Within r2SCAN+D3(BJ)-ATM, a trigonal GeSi2C2Sn(11-20) slab (space group P3m1) (3.5 Å thick layer) is found to have a calculated band-gap energy of 0.8 eV.